the exchange reaction CuCl(g) + Al(CH3)3(g) → Cu(CH3)(g) + Al(CH3)2Cl(g) was studied in ωB97X-D3(BJ), where its Cu-Cl distance (reacting bond in the first reactant) equals 2.08 Å, its Cu-Cl Mayer bond order (reacting bond in the first reactant) equals 0.94, its Hirshfeld charge on the Cu in the first reactant equals 0.42 e, its Al-C distance (reacting bond in the second reactant) equals 1.96 Å, its Al-C Mayer bond order (reacting bond in the second reactant) equals 1.05 and its Hirshfeld charge on the Al in the second reactant equals 0.59 e.